Calculated properties

Task: estimate the LDA result for perovskite (CaTiO3)_8 containing 4 substitutional Zr at Ti positions (single quasirandom configuration, fully relaxed at zero pressure) (remark: not checked against measurements).
Answer: formation energy relative to 0.5 perovskite CaTiO3 + 0.5 perovskite CaZrO3 93.6 meV per formula unit